Si self-diffusion along the Σ9 (221)[1-10] symmetric tilt grain boundary in diamond-cubic Si, charge state q = 0
functional: HSE06
remark: not checked against measurements
formation energy of the Si self-interstitial: 3.01 eV